Within HSE, TaCuAg2Te4 [P-42m] is found to have a hole effective mass (harmonic mean over directions) of 0.629 m_0.
CuNi3 (110) [P4/mmm] (3.5 Å slab) was studied in r²SCAN, where its surface energy equals 2.3 J/m2.
Within HSE, C substituting for N in ZrTiN [Pmmn] (1 in 8) is found to have an average DOS within approximately ±0.4 eV of the Fermi level of 0.500 states/eV per atom.
Within HSE, CuFe2Zr3 (110) [P4/mmm] (4.4 Å slab) is found to have a calculated band gap E_g of 0.0 eV.
Within LDA, PbMn2O6 [P-31m] (remark: not the ground state; doubtful: it includes the strain energy of another functional's geometry) is found to have a ΔH_f of -1.7 eV atom⁻¹.
Within GGA-PBEsol, Sn replacing Pb (SnPb) in PbS [P63/mmc] (site fraction 1/18) is found to have an energy of substitution of 0.2 eV.
Within SG4, Ge replacing Al (GeAl) (next to 12 Sc) in Al3Sc5 [C2/m] (site fraction 1/12) (remark: doubtful: it includes the strain energy of another functional's geometry) is found to have an energy of substitution of -0.8 eV.
Within GGA-PBEsol, the (100) surface of CdSnO3 [Pnma] (11.2 Å film) is found to have an ionization energy of 6.5 eV.
A neutral Ag-on-Au antisite (AgAu) (next to 6 Ba and 1 Pd) in AgAu2PdBa6 [R3] (relative to the pure elements, supercell of 30 atoms) was studied in BEEF-vdW (remark: doubtful: it includes the strain energy of another functional's geometry), where its E_form equals 1.1 eV.
Within LC-ωPBE, P replacing O (PO) (site 2 of 3) in SnSr2O4 [P42/ncm] (site fraction 1/16) is found to have a calculated E_LUMO − E_HOMO of 5.971 eV, a total spin magnetic moment of the cell of 1 μ_B and a largest single-site spin moment (m_max) of 0.545 μ_B.
A neutral Zn self-interstitial (Zn_i) in Zn8SeTe7 [Cm] (periodic cell with 32 atoms) was studied in DD-RSH-CAM, where its calculated maximum bandgap in the neighbourhood of the Fermi energy equals 0.617 eV and its calculated E_LUMO − E_HOMO equals 0.410 eV.
Within HSE, AgRh2Sr6 (11-20) [P-31m] (14.7 Å slab) is found to have an average DOS within approximately ±0.2 eV of the Fermi level of 0.608 states/eV per atom.
Al4Cu3Co (110) [P4/mmm] (6.2 Å slab) was studied in HSE (remark: doubtful: it includes the strain energy of another functional's geometry), where its surface energy equals 1.2 J/m2.
I replacing Se (ISe) (next to 1 Pd and 3 Rh) in PdRh5Se8 [F222] (site fraction 1/16) was studied in OFR2, where its average DOS within approximately ±0.4 eV of the Fermi level equals 0.541 states/eV per atom.
ZnAlGaSeTe3 [P1] was studied in r²SCAN, where its K_0 equals 37 GPa.
Ge replacing C (GeC) (site 1 of 3) in Nb6C3N [R3] (site fraction 1/12) was studied in HSE, where its energy of substitution equals 3.7 eV.
The (100) surface of Ru2CuAl3 [P4/nmm] (8.5 Å film) was studied in HSE12s, where its workfunction equals 4.9 eV.
Zn4HgS2Te3 (010) [Cm] (4.1 Å slab) was studied in HSE, where its surface energy equals 0.2 J/m2.
Within GGA-PBEsol, Al3Sc2La (110) [P4/mmm] (12.2 Å slab) is found to have a workfunction of 3.5 eV.
Ga5AlIn2P6Sb2 [Cm] was studied in GGA-PBEsol, where its ΔH_f equals -0.2 eV atom⁻¹.
Within sX-LDA, a (100) film of Ba2OHI (about 12 Å thick (on the ordered crystal's own axes)) is found to have a calculated direct band gap of 3.777 eV.
Within MS0, Ga2Ag2SeTe3 [C2] is found to have a hole effective mass (harmonic mean over directions) of 0.130 m_0.
SnCuZr (010) [Pnma] (6.5 Å slab) was studied in GGA-PBEsol, where its surface energy equals 1.7 J/m2.
Within GGA-PBEsol, the (100) surface of Pb4S3Se [Pmmn] (6.3 Å film) is found to have a surface energy of 0.6 J/m2.